Simulation summary

## monoclinic gallium sesquioxide, Al_Ga-Li_Ga pair, charge +1, spin 3/2, on the Ga site with 4 O at a mean 1.84 Å and the Ga site with 6 O at a mean 2.00 Å, about C1 symmetry, nucleus: Li with 4 O at 1.82 to 1.94 Å, part of the defect, 1.94 Å from the atom with the most spin
HSE results
remark: the ground state is unsure
isotropic hyperfine constant a(⁷Li): -3.25 MHz
⁷Li dipolar hyperfine coupling T (A∥ = a_iso + 2T): -0.61 MHz
nuclear quadrupole coupling constant of lithium-7: 0.18 MHz
atomic spin population (Voronoi partitioning): -0.008 electrons
atomic s spin population ρ_s (PAW sphere): -0.001 electrons
net p-electron spin within the atom's projector augmented-wave sphere: -0.003 electrons